Calculated properties

formula & space group & theory & result \\
\hline
Pr6SiN4 & Cmcm & r²SCAN & density 6.79 g/cm³; decomposition energy ΔE$_{d}$ (compound minus competing phases) 9 meV/atom; Fermi-level density of states 0.33 per eV per atom \\
Zr$_{2}$P$_{3}$S & P4mm, tetragonal & r²SCAN & cell volume per atom 17.0 Å3/atom \\
TbSbTe & Pnma & r²SCAN & equilibrium crystal shape (ECS) elongation 1.05; equilibrium morphology flatness 1.503; percentage of total facet area from the dominant form in the equilibrium morphology 41 %; weighted surface energy of the Wulff shape 0.51 J/m^2; ΔE$_{f}$ (5 nm particle) -1.184 eV per atom; equilibrium morphology sphericity 0.88 \\
Cu$_{2}$MgSnTe$_{4}$ & I$\bar{4}$2m, tetragonal & r²SCAN & formation energy per atom -0.38 eV per atom \\